First-principles data

crystal & case & functional & remark & result \\
\hline
Si-site Cu at the symmetric tilt grain boundary with (112) boundary plane and [1$\bar{1}$0] tilt axis in C11b WSi$_2$ & lowest-energy site, one solute atom per 0.82 nm² & r²SCAN & - & nearest Si neighbor distance of the Cu solute 2.15 angstrom; nearest W neighbor distance of the Cu solute 2.54 angstrom; Bader charge of the Cu solute -0.44 e; volume of the Voronoi polyhedron around the Cu solute 13.5 Å³ \\
Cu substituting for Co at the coincidence interface of Si-terminated CoSi2(111) with Ta-terminated WC-type TaN(0001) & most stable site, one solute atom per 0.86 nm², matched at 7:12 surface cells, rotated by 10.9°, TaN strained by -2.2% and -2.2% & r²SCAN & an idealized interface, with no sites tried inside the TaN & nearest Si neighbor distance of the Cu solute 2.32 angstrom; nearest Ta neighbor distance of the Cu solute 2.79 angstrom; Bader charge of the Cu solute -0.48 e; volume of the Voronoi polyhedron around the Cu solute 13.4 Å³ \\
interstitial Cu at the Σ5 (001) twist grain boundary in diamond-cubic Si & most stable site, charge 0, one solute atom per 1.48 nm² & r²SCAN & - & nearest Si neighbor distance of the Cu solute 2.36 angstrom; Bader charge of the Cu solute 0.00 e; Hirshfeld magnetic moment of the Cu solute 0.06 μ_B; volume of the Voronoi polyhedron around the Cu solute 15.3 Å³ \\